Calculated properties

We ran perturbation theory (r2SCAN+U) on Cu₃AgO₂ in Cmce (temperature: 600, bands: hse06, carriers: holes, doping: 19) and found that its electronic dielectric constant supplied to AMSET is 6.7. When Be₄CdTe₅ in P4̄m2 (temperature: 300) is calculated with Boltzmann equation in the hybrid HSE06, the mean phonon thermal conductivity at room temperature from Boltzmann transport with the HSE06 hybrid functional is 11.88 W/(m K), the κL along the lowest-κ direction at room temperature (HSE06, BTE) is 4.78 W/(m K), the ratio of maximum to minimum directional lattice thermal conductivity at room temperature from the Boltzmann transport equation with HSE06 is 3.22, the mode-averaged relative phonon linewidth ⟨Γ/ω⟩ (HSE06 + BTE, 300 K) is 0.54 % and the κC/(κP + κC) at room temperature (phonon BTE, HSE06) is 1.18 %.